First-principles data

Crystal & Case & Theory & Remark & Result \\
\hline
gas-phase negative ion formation via e⁻ + GeF(OH) → Ge(OH) + F⁻ & - & B2GP-PLYP-D3(BJ)//ωB97X-D3(BJ) & not checked against measurements & minimum energy thermochemically required for the reaction at 0 K 2.30 eV \\
bare Mo(110) & reaction AlEt3 → AlEt2* + Et* (AlEt3 = triethylaluminium) at a full inhibitor layer of (dimethylamino)trimethylsilane (bound by SiMe3(NMe2) → SiC5H14N* + ½ H2; 2.0 per nm²), 1.54 nm² cell, gas at 10 Pa & transition-state theory on rev-vdW-DF2//r2SCAN+rVV10 & not checked against measurements; the inhibitors move aside, over an unknown barrier; with estimated vibrations & base-10 logarithm of the per-site net rate in s⁻¹ at 150 °C, assuming no competing reactions 4.4; base-10 logarithm of the per-site net rate in s⁻¹ at 250 °C, assuming no competing reactions 3.3; base-10 logarithm of the per-site net rate in s⁻¹ at 350 °C, assuming no competing reactions 0.4 \\
Mo solute at the Ir Σ5(210)[001] STGB (fcc) & occupying Ir lattice sites, 1.21 solutes per nm² & r2SCAN + Landauer transport & this method missed its lab check on pure metals' clean boundaries; may not be converged & segregation-induced change in GB specific resistance 0.070 fΩ m²; AR 0.526 fΩ m²; mean electron reflectivity 51.9 %; Landauer conductance per unit cross-sectional area 0.9872 ×10¹⁵ S/m² \\
interstitial oxygen in amorphous indium zinc oxide (In:Zn = 2:1) & at a site where it rests at charge 0 as a peroxide ion, with O bonded to In at 2.18 Å, In at 2.28 Å, In at 2.38 Å, In at 2.59 Å, and O bonded to In at 2.23 Å, In at 2.33 Å, In at 2.49 Å, Fermi level at the conduction band minimum, against ½O2 & r2SCAN & a learned potential made the glass; not checked against measurements, and a related check on crystals missed; one site in one model & defect formation energy E^f[X^q] for q = 0 0.83 eV; defect formation energy E^f[X^q] for q = -2 -0.30 eV \\